First-principles data

compound	symmetry	case	functional	result	experiment
barium vanadium sulfide Ba₃V₂S₈	R3̄m	-	r2SCAN+rVV10	volume 25.8 Å³ per atom	-
NaTaN2	R-3m	-	r2SCAN+rVV10	calculated band gap 1.60 eV	-
Hf₅CN₄	R3̄m	Clᵢ defect	r²SCAN	change of the cell's net moment with one Cl atom added 0.00 μB	-
CrThSbO₆	P3̄1c	-	r2SCAN+U	density 7.13 g/cm³; energy above competing phases 22 meV/atom	-
potassium lutetium bismuth chloride K₁₆LuBi₇Cl₄₀	Cm	-	HSEsol	calculated band gap 4.45 eV	-
intermetallic Th₇Co₃	P6₃mc	-	r²SCAN	formation energy -0.14 eV per atom	-
neodymium bismuth telluride Nd₄Bi₃Te	I4/mmm	-	r2SCAN+rVV10	shear modulus 35 GPa; Young's modulus 88 GPa	-
intermetallic Gd₃Zn₁₁	Immm	-	r²SCAN	formation energy -0.36 eV per atom	-
Mg5TeSe4	I-4m2	-	HSE	calculated least direct gap 2.96 eV; calculated band gap with spin-orbit coupling 2.69 eV	-
intermetallic PdAu₃	I4/mmm	(111) facet	r²SCAN	surface energy 1.20 J/m²	-
Ta8Ru	R-3	(0001) surface	r2SCAN+rVV10	work function 3.85 eV	-
hexagonal Ge₂Sb₂Te₅	P3̄m1	-	HSE	calculated band gap 0.00 eV	optical gap = 0.5 eV (hexagonal)